Calculated properties

monoclinic Pt4Ta4SiGe3 (#6) by HISS+SOC (remark: doubtful: it includes the strain energy of another functional's geometry) -> energy of mixing ΔE_mix (reference states: TaPtSi and TaPtGe, both in space group Pnma) -6.606 meV atom⁻¹